First-principles data

PtO (P42/mmc) by PBEsol -> total magnetic moment per atom 0.00 μ_B/atom
Rb4AuO4 (I4/m) by r2SCAN (remark: the magnetic order is undecided) -> total magnetic moment per atom 0.11 μ_B/atom
Zr6ON2 (P42/mnm) by r2SCAN -> total magnetic moment per atom 0.00 μ_B/atom
Sr7GaRu8F48 (P1) by r2SCAN (remark: the magnetic order is undecided) -> total magnetic moment per atom 0.23 μ_B/atom
CaTeO4 (P2/c) by r2SCAN -> total magnetic moment per atom 0.00 μ_B/atom
Rb2CuTaSe4 (Fddd) by r²SCAN+rVV10 -> total magnetic moment per atom 0.00 μ_B/atom
baddeleyite-type HfO2 by r²SCAN0 -> total magnetic moment per atom 0.00 μ_B/atom
fcc ScH2 by r2SCAN -> total magnetic moment per atom 0.00 μ_B/atom
W15CoB16 (C2) by r2SCAN -> total magnetic moment per atom 0.00 μ_B/atom
TiVO3 (R3c) by r2SCAN -> total magnetic moment per atom 0.00 μ_B/atom
NbOBr3 (P-421m) by r²SCAN+rVV10 -> total magnetic moment per atom 0.00 μ_B/atom
Ba4PtO6 (R-3c) by HSE06 -> total magnetic moment per atom 0.00 μ_B/atom